Computed values

Calculations on Ga5InAc3O14 (P321, No. 150) with DFT (r2SCAN) yield an average net Bader charge per In atom of 1.98 e, an average net Bader charge per Ga atom of 1.92 e, an average net Bader charge per Ac atom of 2.36 e and an average net Bader charge per O atom of -1.33 e.